Calculated properties

Calculations on the band of the wag of SiH2 bonded to Cl and O (one mode per cell) at the reacting site after the step O-SiMe3* + SiH2Cl2 → O-SiH2Cl* + SiMe3Cl (earlier: SiMe3(NMe2) binds at O-H and loses NMe2 as HNMe2) on α-cristobalite SiO2(101) with a single-silanol density of 4.9 nm⁻² (1.6 nm² surface cell) with GGA-PBEsol (remark: not checked against measurements; the product may have lower forms; rough, from few k-points) yield an infrared band strength per cell, summed over the two in-plane axes of 290 km/mol.